Simulation summary

formula & system & functional & peak force opposing SH ejection [eV/Å] & outward normal displacement Δz of SH at the force maximum [angstrom] & emission angle θ with respect to the surface normal as the SH comes clear [°] & in-plane translational energy of SH on leaving the surface [eV] & E_kin (rot. + vib.) of the outgoing SH as it escapes the surface [eV] & instantaneous kinetic energy of the substrate atoms as the SH breaks clear [eV] \\
\hline
2D MoS2 (one layer) with added H at 1.4 nm⁻² & recoil ejection of SH from the surface, kick along the outward normal to the group SH as a whole, which has 3 S-Mo bonds to the surface and whose S lies 1.06 Å below the highest atom, 1.40 nm² cell at 0 K, one trajectory after a recoil of 3.371 eV & r2SCAN molecular dynamics & 2.20 & 0.570 & 16 & 0.02 & 0.09 & 0.39 \\